DFT results

compound  space group  method  remark  energy of mixing from Ir5Au and Ir5Co in the Cmmm structure [meV/atom]
monoclinic Ir10CoAu  C2/m  vdW-DF-C09  doubtful: it includes the strain energy of another functional's geometry  25.26